First-principles data

Crystal & Space group & Case & Theory & Remark & Isotropic ²⁵Mg hyperfine coupling a [MHz] & Axial ²⁵Mg hyperfine coupling b (A∥ = a + 2b) [MHz] \\
\hline
MgO & Fm-3m & B on Mg's site next to N on O's site, charge +1, spin 1/2, about Cs symmetry, nucleus: Mg with 5 O at 2.04 to 2.13 Å and 1 N at 2.25 Å, 2.25 Å from the atom with the most spin, mean of 2 alike & PBEsol on HSE06 geometries & this charge is never the stable one; the isotropic part lacks core polarization & 1.89 & -0.46 \\